Simulation summary

loss of one O atom from adsorbed IrO(CH2CHCHCH2) to the Ir(211) surface, leaving Ir(CH2CHCHCH2)* and O*
functional: rev-vdW-DF2
remark: the barrier may be far too high, as the path may not begin at the reactant's lowest pose
TS Ir···O distance (bond cleavage): 2.41 angstrom
rigid-slab imaginary frequency at the first-order saddle point, given as a positive number: 150 cm⁻¹
net Bader charge of the adsorbate at the transition state: -0.72 e
ΔE_ZPE‡ for the forward reaction: -0.03 eV

reaction Ir(acac)(CO)* → Ir(CO)* + acac* on Al/Ir-terminated IrAl(110), acac: acetylacetonate
functional: rev-vdW-DF2
remark: the barrier may be far too high, as the path may not begin at the reactant's lowest pose
TS Ir···O distance (bond cleavage): 3.54 angstrom
rigid-slab imaginary frequency at the first-order saddle point, given as a positive number: 43 cm⁻¹
net Bader charge of the adsorbate at the transition state: -1.57 e
ΔE_ZPE‡ for the forward reaction: -0.05 eV